1. 2H-niobium diselenide, Ga incorporated on the Nb sublattice, 1/8 substitution: MACE-MPA-0 (machine-learned potential) (remark: doubtful: it includes the strain energy of another functional's geometry) substitution energy 2.5 eV
2. Bi2STeI2 [Pm, No. 6], nanosheet, 2L: HSE06+D3 theoretical smallest direct gap 1.978 eV
3. Cu5Pt7 [P4mm, No. 99], Ag incorporated on the Cu sublattice (site 3 of 5), dopant: Ag, 10%: OFR2 density of states within about 0.4 eV of the Fermi level 1.021 states/eV per atom
4. stannite-type copper cadmium tin sulfide, Hg incorporated on the Cu sublattice, 1/8 substitution: SevenNet-0 (machine-learned potential) substitution energy 0.6 eV
5. Au6CaGe2 [P4/mmm, No. 123], neutral Au-site vacancy (12-fold site), 36-atom supercell, elemental reference states: DFT-PBEsol (remark: doubtful) defect formation energy 0.4 eV
6. CrCo5As [P4/mmm]: PBEsol+DMFT largest lasting moment of a d shell in the paramagnet 0.523 μB, largest instantaneous moment of a d shell 2.116 μB
7. Sc2NiIn [P4/mmm]: DFT-PBEsol density of states within about 0.4 eV of the Fermi level 0.690 states/eV per atom
8. SnAg2S2Te [Cmc2_1, No. 36]: DFT-PBEsol shear modulus (Hill average) 13.46 GPa, Young's modulus (Hill average) 37.26 GPa, Poisson's ratio (Hill average) 0.384, longitudinal speed of sound in a polycrystal 3.582 km/s, transverse speed of sound in a polycrystal 1.556 km/s, elastic Debye temperature 176.2 K
9. In8P5As2Sb [Amm2, No. 38]: DFT-r2SCAN energy of formation -0.3 eV per atom
10. MnCd4S4Se(100) surface [I-4, No. 82], 18.3 Å slab: HISS largest spin moment on one atom 4.540 μB
11. Co2NiGe2(11-20) surface [P-6m2, No. 187], 3.9 Å slab: DFT-HSE06 (remark: not the ground state) theoretical band gap 0.0 eV
12. SnPbTe2(11-20) surface [R3m, No. 160], 6.6 Å slab: PET-OMat-S (machine-learned potential) surface energy 0.2 J/m²